TbScGe (I4/mmm) by r2SCAN meta-GGA -> colour CIELAB (L*) 76, colour CIELAB (a*) 0.00, colour CIELAB (b*) 6, colour CIELAB (C*) 6
Ni5InSi (P4/mmm) by r2SCAN meta-GGA -> colour CIELAB (L*) 81, colour CIELAB (a*) 0.00, colour CIELAB (b*) 10, colour CIELAB (C*) 10